DFT results

| Crystal | Case | Method | Remark | Ground-state QTAIM charge of Hf [e] | Bader charge of Hf with the core hole (hole charge included) [e] |
|---|---|---|---|---|---|
| hydroxylated monoclinic HfO2(001), with 7.6 bridging OH per nm² | surface Hf atom (bonded to 6 O, and to N of the adsorbate; 0.9 Å below the adsorbate-free surface's top heavy atom) beside the adsorbed product of the step O-H* + Ta(NtBu)(NEt2)3 → O-Ta(NtBu)(NEt2)2* + HNEt2, coverage 0.95 per nm² | r²SCAN on r²SCAN+rVV10 geometries | the product may have lower forms | 2.63 | 2.74 |